First-principles data

formula & case & theory & remark & d(O–Si) [Å] & oxygen–silicon bond distance to the adsorbate [Å] \\
\hline
amorphous SiO$_{2}$ with 4.1 OH groups/nm² & surface O atom (bonded to Si, and to Si of the adsorbate; 0.5 Å below the adsorbate-free surface's top heavy atom) beside reacted SiH3(NiPr2) (split into C6H16NSi (on O) and H (on Si)), coverage 0.69 × 10¹⁴ cm⁻² & r²SCAN+rVV10 & one small patch, and a learned potential made the glass; the surface is metastable, as it has a lower form; other products may be lower & 1.63 & 1.65 \\